Calculated properties

the Al0.125Ga0.875Sb/Al0.0625Ga0.9375Sb interface, strained to GaSb (001) was studied in HSE06 with spin–orbit coupling, where its CBO (Al0.0625Ga0.9375Sb relative to Al0.125Ga0.875Sb) equals -0.0501 eV, its VBO (Al0.125Ga0.875Sb relative to Al0.0625Ga0.9375Sb) equals -0.0263 eV, its calculated band gap E_g of Al0.125Ga0.875Sb equals 0.716 eV and its calculated band gap E_g of Al0.0625Ga0.9375Sb equals 0.640 eV.
the Al0.375Ga0.625As/GaAs interface, strained to GaAs (001) was studied in HSE06 with spin–orbit coupling, where its CBO (GaAs relative to Al0.375Ga0.625As) equals -0.292 eV, its VBO (Al0.375Ga0.625As relative to GaAs) equals -0.216 eV, its calculated band gap E_g of Al0.375Ga0.625As equals 1.81 eV and its calculated band gap E_g of GaAs equals 1.30 eV.